Calculated properties

Calculations on one impact of a neutral 25 eV Ar atom on Si(111)-H (one H per top Si atom) with Cl substituted for H at 5.2 nm⁻² (incident along the normal, aimed at a point 0.1 Å from the highest Si atom, on a line that passes 0.10 Å from H 1.5 Å above the top and 0.10 Å from Si at the top, slab at 0 K) with r2SCAN molecular dynamics (remark: one trajectory, not a mean) yield a kinetic energy of the remaining atoms at the end of the simulation (374 fs) of 1.79 eV, a final ΔE_pot (t = 374 fs) of 11.07 eV and an energy lost to the surrounding solid (modeled as damping) by the end of the simulation at 374 fs of 5.25 eV.